Crystal; Space group; Case; Functional; Remark; E_form [eV per atom]; lab value
hexagonal CuLaPd; P-62m, #189; -; r2SCAN meta-GGA; -; -0.5; -
tetragonal Lu2PBi; P4/nmm, #129; -; MACE-MPA-0 (machine-learned potential); -; -0.8; -
tetragonal BaAg2SnSe4; I-42m, #121; -; DFT-LDA; doubtful: it includes the strain energy of another functional's geometry; -0.7; -
MgTa2Pt4Zn; R-3m; -; optB88-vdW; -; -0.6; -
triclinic MgGaAlSe2TeS; P1, #1; P1 order with 67% unlike pairs; r2SCAN meta-GGA; -; -1.0; -
V3PbC; Cmcm; -; r2SCAN meta-GGA; -; -0.2; -
tetragonal Cs2TaOI5; I4mm, #107; -; r2SCAN meta-GGA; -; -1.6; -
hexagonal zinc selenide; P63/mmc, #194; -; r2SCAN meta-GGA; -; -0.5; ZnSe (F-43m): formation enthalpy = -163 kJ/mol (298 K)
tetragonal Ba4SnCl10; I4/m, #87; -; r2SCAN meta-GGA; -; -2.6; -
tetragonal Sr3Pb5O8; I4mm, #107; -; HSE06 hybrid DFT; doubtful: it includes the strain energy of another functional's geometry; -1.6; -
kotulskite (PdTe); P63/mmc; -; r2SCAN-L; -; -0.3; formation enthalpy = -37.7 kJ/mol (kotulskite, 298.15 K)
cubic CoPtPdCu; F-43m, #216; -; r2SCAN meta-GGA; doubtful; -0.1; -
tetragonal NbCo3Ge2; P4/mmm, #123; -; SevenNet-0 (machine-learned potential); -; -0.2; -
monoclinic LiZnIn; C2/m, #12; -; PET-OMAD-S (machine-learned potential); -; -0.2; -
TiNbAs; P4/nmm; -; PET-OMat-S (machine-learned potential); -; -0.5; -
trigonal LaErCu2Si2; P-3m1, #164; -; DFT (PBEsol); -; -0.6; -
orthorhombic ScInGa2O6; Imm2, #44; -; r2SCAN meta-GGA; -; -2.5; -
tetragonal Zr4NbC5; I4/m, #87; -; SevenNet-l3i5 (machine-learned potential); -; -0.8; -
tetragonal Sc5OsPd4; P4/mmm, #123; -; HSE06 hybrid DFT; -; -1.0; -
trigonal Cd3Zn3S2Se4; P3m1, #156; -; N12; -; -0.6; -
tetragonal MgZrCoRh; P-42m, #111; -; MACE-MPA-0 (machine-learned potential); -; -0.4; -
Co2SiGe; P21; -; DFT (PBEsol); -; -0.5; -
orthorhombic V6MoFe; Cmmm, #65; -; DFT-LDA; doubtful: it includes the strain energy of another functional's geometry; -0.1; -
tetragonal HfNiC2; P4/nmm, #129; -; PET-OMat-S (machine-learned potential); -; -0.3; -
tetragonal TiMnCo2; P4/mmm, #123; -; MACE-MPA-0 (machine-learned potential); -; -0.3; -
VS2; P63mc; -; rev-vdW-DF2; -; -1.0; -
tetragonal Mn4NiGa5; P4/mmm, #123; -; r2SCAN meta-GGA; -; -0.2; -
cubic V2Pt6B; Fm-3m, #225; -; SCAN; doubtful: it includes the strain energy of another functional's geometry; -0.5; -
Ta2Pd3Au4; C2/m; -; r2SCAN-L; doubtful: it includes the strain energy of another functional's geometry; -0.2; -
rhombohedral Ge3ZnS4; R-3m, #166; -; r2SCAN meta-GGA; -; -0.3; -
triclinic Cu2HgSiSeTe3; P1, #1; -; HSE06 hybrid DFT; doubtful: it includes the strain energy of another functional's geometry; -0.2; -
tetragonal Nb2Mn3Al; P4/mmm, #123; -; BLYP; doubtful: it includes the strain energy of another functional's geometry; -0.1; -